First-principles data

crystal  system  theory  remark  result
bare TiN(100)  tricarbonyl(trimethylenemethane)ruthenium adsorbed on a full inhibitor layer of pentanenitrile (bound by BuCN → C5H8N* + ½ H2; 2.8 per nm²), less one molecule per cell,, 1.78 nm² cell, gas at 10 Pa  transition-state theory on rev-vdW-DF2//r2SCAN+rVV10  not checked against measurements; with estimated vibrations  log₁₀ of the equilibrium fractional surface coverage of the undissociated molecule at 250 °C, reactions excluded -6.6
amorphous Al₂O₃ film surface with an areal OH density of 7.2/nm²  tris(acetylacetonato)ruthenium adsorbed, 2.22 nm² supercell  r2SCAN+rVV10  not checked against measurements; a lower, reacted state exists; one patch of a glass that a learned potential made; the slab has a lower form  energy change on adsorption of the intact molecule (negative if bound) -1.58 eV
(110)-oriented Mo with a (2×1) superstructure of O in threefold hollows (one O per two surface Mo atoms)  reaction [C4H9S]* + Hf(NMe2)4 → NMe2* + [C4H9S]Hf(NMe2)3 (Hf(NMe2)4 = tetrakis(dimethylamido)hafnium) at a full inhibitor layer of butanethiol (bound by BuSH → C4H9S* + ½ H2; 5.0 per nm²), less one molecule per cell,, 1.82 nm² supercell, gas pressure 10 Pa  transition-state theory on r2SCAN+rVV10  not checked against measurements; a higher saddle may lie on the way; an inhibitor lifts off the surface, over an unknown barrier; from a constrained structure, not a true saddle; the reference layer relaxed to a lower form; with estimated vibrations  log₁₀ of the Arrhenius prefactor for the surface reaction starting from the adsorbed state, in s⁻¹, at 250 °C 7.8; log10 of the rate constant from the adsorbed state in s⁻¹ at 250 °C -23.1
bare Ru(0001)  reaction [C6H6N]* + Si(OH)(OtBu)3 → OH* + [C6H6N]Si(OtBu)3* (Si(OH)(OtBu)3 = tris(tert-butoxy)(hydroxy)silane) at a full inhibitor layer of aniline (bound by aniline → C6H6N* + ½ H2; 1.9 per nm²), 1.57 nm² cell, gas at 10 Pa  transition-state theory on rev-vdW-DF2//r2SCAN+rVV10  not checked against measurements; an unconfirmed saddle; with estimated vibrations  log10 of the rate constant from the adsorbed state in s⁻¹ at 250 °C 1.4
bare Ge(100), with buckled dimers (p(2×2)) versus amorphous SiO2 with 4.1 OH per nm²  initial uptake of Si2H6 with no inhibitor, precursor at 10 Pa  transition-state theory on optB88-vdW//r2SCAN+rVV10 (no better than guessing on published processes)  r2SCAN+rVV10 missed its lab check on sticking probabilities; first steps on ideal surfaces, not a film's selectivity; one patch of a glass that a learned potential made; the limits are for a further step that takes 1 s or no time; the slab has a lower form; this approach missed its lab check on selectivity; uptake on bare Ge is rough  lower bound for the base-10 logarithm of the ratio of uptake rates on clean, unterminated Ge versus SiO₂ at 400 °C 3.8; lower bound for the base-10 logarithm of the ratio of uptake rates on clean, unterminated Ge versus SiO₂ at 500 °C 3.1; lower bound for the base-10 logarithm of the ratio of uptake rates on clean, unterminated Ge versus SiO₂ at 600 °C 2.2; high end of the range of log10(rate of uptake on adsorbate-free Ge / rate on SiO₂) at 400 °C 6.1; high end of the range of log10(rate of uptake on adsorbate-free Ge / rate on SiO₂) at 500 °C 5.4; high end of the range of log10(rate of uptake on adsorbate-free Ge / rate on SiO₂) at 600 °C 4.8
amorphous HfO₂ film surface with an areal OH density of 6.7/nm²  reaction O-H* + Y(MeCp)3 → O-Y(MeCp)2* + MeCpH (Y(MeCp)3 = tris(methylcyclopentadienyl)yttrium), 1.19 nm² supercell  optB88-vdW//r2SCAN+rVV10  not checked against measurements; one patch of a glass that a learned potential made; the gaseous product is hardly bound there  reaction energy before product desorption, relative to the separated reactants -1.55 eV
amorphous SiO₂ film surface with an areal OH density of 4.1/nm²  reaction O-H* + MoO2Cl2 → O-MoO2Cl* + HCl at a full inhibitor layer of (dimethylamino)dimethyl(3,3,3-trifluoropropyl)silane (bound by SiMe2(C2H4CF3)(NMe2) + H* → SiC5H10F3* + C2H7N; 2.1 per nm²), 1.45 nm² supercell  optB88-vdW//r2SCAN+rVV10  not checked against measurements; an unconfirmed saddle; one patch of a glass that a learned potential made; the slab has a lower form  ΔETS (vs. separated reactants) 0.22 eV; ΔE‡ (from the adsorbed state) 0.89 eV
clean copper (111) surface  reaction Ru(C6H6)(chd) → C12H13Ru* + H* (by C-H scission; Ru(C6H6)(chd) = (benzene)(1,3-cyclohexadiene)ruthenium), 0.88 nm² supercell, gas pressure 10 Pa  transition-state theory on optB88-vdW//r2SCAN+rVV10  r2SCAN+rVV10 missed its lab check on sticking probabilities  Ea(from adsorbed state, 250 °C) in the Arrhenius rate law 0.85 eV; log10 of the rate constant from the adsorbed state in s⁻¹ at 250 °C 4.5; log10(k_rev/s⁻¹) at 250 °C 6.5; base-10 logarithm of the reactive sticking coefficient, 250 °C -5.7
clean tungsten (110) surface  bis(diethylamino)silane adsorbed on a full inhibitor layer of aniline (bound by aniline → C6H6N* + ½ H2; 2.7 per nm²), less one molecule per cell,, 1.48 nm² supercell  r2SCAN+rVV10  not checked against measurements  energy change on adsorption of the intact molecule (negative if bound) -2.65 eV
bare Ru(0001) versus hydroxylated rutile SnO2(110), with 4.7 terminal OH and 4.7 bridging OH per nm²  initial uptake of tricarbonyl(2,3-dimethylbutadiene)ruthenium with no inhibitor, precursor pressure of 10 Pa  transition-state theory on r2SCAN+rVV10 (no better than guessing on published processes)  this method missed its lab check on sticking probabilities; first steps on ideal surfaces, not a film's selectivity; the limits are for a further step that takes 1 s or no time; this approach missed its lab check on selectivity; uptake on Ru(0001) may be too high  lower limit of log_10[R_uptake(Ru(0001))/R_uptake(SnO₂)] at 150 °C 12.6; lower limit of log_10[R_uptake(Ru(0001))/R_uptake(SnO₂)] at 250 °C 11.3; lower limit of log_10[R_uptake(Ru(0001))/R_uptake(SnO₂)] at 350 °C 10.4; upper limit of log10 of the uptake rate on Ru(0001) over that on SnO₂ at 150 °C 14.8; upper limit of log10 of the uptake rate on Ru(0001) over that on SnO₂ at 250 °C 12.9; upper limit of log10 of the uptake rate on Ru(0001) over that on SnO₂ at 350 °C 11.5
amorphous Ta₂O₅ carrying chemisorbed O-Ru(EtCp)* (from Ru(EtCp)(NC4H4) + O-H*, pyrrole eliminated), 4.7 OH per nm²  reaction Ru(EtCp)* + H2 → RuH* + EtCpH, 1.27 nm² supercell, gas pressure 10 Pa  transition-state theory on HSE06-D3(BJ)//r2SCAN+rVV10  not checked against measurements; a lower path may exist; one patch of a glass that a learned potential made; the slab has a lower form  Ea(from adsorbed state, 250 °C) in the Arrhenius rate law 1.48 eV; log10 of the rate constant from the adsorbed state in s⁻¹ at 250 °C -1.7; log10(k_rev/s⁻¹) at 250 °C 4.1; log10 of the forward rate per site in s⁻¹ at 250 °C, ignoring the reverse reaction -9.2
amorphous MoO3 with 4.1 OH per nm² (a model of molybdenum's native oxide), carrying the product of O-H* + Ru(EtCp)2 → O-Ru(EtCp)* + EtCpH  reaction Ru(EtCp)* + H2 → RuH(EtCp)* + H* (with that H on an atom that held the fragment), 1.46 nm² cell, gas at 10 Pa  transition-state theory on optB88-vdW//r2SCAN+rVV10  not checked against measurements; from a constrained structure, not a true saddle; its electronic state is in doubt; one patch of a glass that a learned potential made; the product can fall back, so it assumes a further step that takes 1 s; the reference surface relaxed to a lower form; with estimated vibrations  log10(net TOF / s⁻¹) at 150 °C, without competing reactions -12.4; log10(net TOF / s⁻¹) at 250 °C, without competing reactions -12.0; log10(net TOF / s⁻¹) at 350 °C, without competing reactions -11.7; log10(net TOF / s⁻¹) at 450 °C, without competing reactions -11.5